When orthorhombic VAg2MgF7 (Imma) is calculated with PBE+U, the cell length a is 7.592 Å, the b lattice parameter is 10.47 Å and the cell length c is 7.711 Å. When monoclinic Sn3Ge2SiN8 (C2/m) (-1% uniaxial strain along [001]) is calculated with PBEsol, the cell length a is 10.45 Å, the b lattice parameter is 6.033 Å, the cell length c is 6.033 Å, the crystal density is 6.788 g/cm³, the mean nearest-neighbor separation is 1.982 Å and the d_min(N–first shell) is 1.929 Å. We ran r2SCAN on high quartz (SiO2) (+1.5% uniaxial strain along [1-100]) and found that its cell length a is 5.117 Å, its cell length c is 5.501 Å, its crystal density is 2.420 g/cm³, its mean nearest-neighbor separation is 1.610 Å, its d_min(O–first shell) is 1.608 Å and its largest O–ligand distance in the first coordination shell is 1.612 Å. Experiment gives unstrained SiO2 (β-quartz, P6222) a = 4.997, c = 5.455 Å and a density of 2.533 g/cm³. When monoclinic Cd2Si2Sb3I3 (Cm) is calculated with rev-vdW-DF2 (remark: doubtful), the cell length a is 21.14 Å. We ran PBE on orthorhombic NiPr2C4 (Ibam) and found that its cell length a is 7.512 Å, its b lattice parameter is 10.39 Å and its cell length c is 5.307 Å. We ran PBEsol on monoclinic Al2ScYO6 (P21/c) and found that its cell length a is 5.172 Å, its b lattice parameter is 5.197 Å, its cell length c is 9.747 Å, its crystal density is 4.168 g/cm³, its mean nearest-neighbor separation is 1.845 Å and its interaxial angle β in the conventional cell is 120.3 deg. When orthorhombic GaInAsSb (Pmm2) (+2.4% biaxial strain in the (100) plane) is calculated with PBEsol, the cell length a is 4.220 Å, the b lattice parameter is 4.431 Å, the cell length c is 6.271 Å, the crystal density is 5.399 g/cm³, the mean nearest-neighbor separation is 2.608 Å and the d_min(In–first shell) is 2.688 Å. When MnHg2TeO6 (P-1) is calculated with PBE+U, the cell length a is 6.990 Å, the b lattice parameter is 7.184 Å and the cell length c is 7.707 Å. We ran LDA on tetragonal AuCdSb (P4/nmm) and found that its cell length a is 5.061 Å, its cell length c is 5.575 Å, its crystal density is 10.03 g/cm³, its mean nearest-neighbor separation is 2.790 Å, its d_min(Sb–first shell) is 2.797 Å and its largest Sb–ligand distance in the first coordination shell is 2.992 Å. We ran PBEsol on a 2D form of TiCoO2Br2 (-2% uniaxial strain in its plane, at right angles to a shortest lattice vector) and found that its cell length a is 3.423 Å, its b lattice parameter is 3.691 Å, its mean nearest-neighbor separation is 2.120 Å, its z_max − z_min of the atomic positions is 5.448 Å, its d_min(Br–first shell) is 2.373 Å and its largest Br–ligand distance in the first coordination shell is 2.601 Å. We ran r2SCAN on tetragonal ordered Sc0.75Ga0.25N (P4/mmm) and found that its cell length a is 3.151 Å, its cell length c is 8.835 Å, its crystal density is 4.935 g/cm³, its mean nearest-neighbor separation is 2.167 Å, its d_min(Ga–first shell) is 2.150 Å and its largest Ga–ligand distance in the first coordination shell is 2.228 Å. We ran PBE on orthorhombic ordered In0.5Ga0.5N (Pmn21) (+1% uniaxial strain along [010]) and found that its cell length a is 3.375 Å, its b lattice parameter is 6.005 Å, its cell length c is 5.467 Å, its crystal density is 6.371 g/cm³, its mean nearest-neighbor separation is 2.018 Å and its d_min(Ga–first shell) is 1.957 Å. We ran PBEsol on tetragonal Ag4FCl3 (P4/mmm) (+1% biaxial strain in the (110) plane) and found that its cell length a is 3.797 Å, its cell length c is 10.54 Å, its crystal density is 6.084 g/cm³, its mean nearest-neighbor separation is 2.494 Å, its d_min(F–first shell) is 2.382 Å and its largest F–ligand distance in the first coordination shell is 2.382 Å. When monoclinic ZnMg5O6 (C2/m) (-2% biaxial strain in the (001) plane) is calculated with PBE, the cell length a is 12.87 Å, the b lattice parameter is 2.957 Å, the cell length c is 6.082 Å, the crystal density is 4.168 g/cm³, the mean nearest-neighbor separation is 2.086 Å and the d_min(Zn–first shell) is 2.112 Å. We ran PBE on Hf4Ti2C3N3 (Pm) and found that its cell length a is 5.525 Å, its b lattice parameter is 3.198 Å, its cell length c is 7.802 Å, its crystal density is 10.70 g/cm³, its mean nearest-neighbor separation is 2.213 Å and its interaxial angle β in the conventional cell is 90.01 deg. We ran PBE on monoclinic Sn2Ag3In2 (C2/m) and found that its cell length a is 5.841 Å, its b lattice parameter is 3.432 Å, its cell length c is 15.98 Å, its crystal density is 8.268 g/cm³, its mean nearest-neighbor separation is 2.952 Å and its interaxial angle β in the conventional cell is 97.46 deg. When tetragonal MgCs2H2F2 (I4/mmm) (-3% uniaxial strain along [001]) is calculated with PBEsol, the cell length a is 4.231 Å, the cell length c is 14.18 Å, the crystal density is 4.319 g/cm³, the mean nearest-neighbor separation is 2.284 Å, the d_min(Mg–first shell) is 1.928 Å and the largest Mg–ligand distance in the first coordination shell is 2.115 Å. We ran PBEsol on GaVC2 (Cm) (+3% biaxial strain in the (001) plane) and found that its cell length a is 26.73 Å, its b lattice parameter is 3.377 Å, its cell length c is 5.413 Å, its crystal density is 4.929 g/cm³, its mean nearest-neighbor separation is 1.913 Å and its d_min(Ga–first shell) is 2.013 Å. We ran PBE on Pb2FeTaO6 (Pmm2) (at 1.5 GPa) and found that its cell length a is 3.970 Å, its b lattice parameter is 8.239 Å, its cell length c is 4.015 Å, its crystal density is 9.448 g/cm³, its mean nearest-neighbor separation is 2.067 Å and its mean bond length between the Fe site and its 5 nearest neighbours is 2.026 Å. When Lu2Ni12AsP6 (Pm) is calculated with PBE, the cell length a is 9.029 Å, the b lattice parameter is 3.663 Å, the cell length c is 9.070 Å and the interaxial angle β in the conventional cell is 119.8 deg. When orthorhombic VNb2Ta2N5 (Imm2) (at 6 GPa) is calculated with PBEsol, the cell length a is 3.030 Å, the b lattice parameter is 4.285 Å, the cell length c is 15.40 Å, the crystal density is 11.11 g/cm³, the mean nearest-neighbor separation is 2.112 Å and the d_min(V–first shell) is 2.006 Å. We ran PBE on hexagonal BiGaMn6 (P-6m2) and found that its cell length a is 5.421 Å, its cell length c is 4.276 Å, its crystal density is 9.282 g/cm³, its mean nearest-neighbor separation is 2.534 Å, its d_min(Mn–first shell) is 2.378 Å and its largest Mn–ligand distance in the first coordination shell is 3.043 Å. We ran PBEsol on orthorhombic ordered W0.5Mo0.5O3 (Amm2) (+2% biaxial strain in the (001) plane) and found that its cell length a is 7.540 Å, its b lattice parameter is 5.597 Å, its cell length c is 5.416 Å, its crystal density is 5.461 g/cm³, its mean nearest-neighbor separation is 1.800 Å and its d_min(Mo–first shell) is 1.741 Å. We ran PBEsol on orthorhombic ordered Ge0.25Si0.75O2 (Cmmm) (-0.8% biaxial strain in the (001) plane) and found that its cell length a is 5.938 Å, its b lattice parameter is 5.985 Å, its cell length c is 5.499 Å, its crystal density is 4.841 g/cm³, its mean nearest-neighbor separation is 1.784 Å and its d_min(Si–first shell) is 1.766 Å.